First-principles data

Al2SnS (space group I-42d) / DFT-LDA / bulk modulus K 58 GPa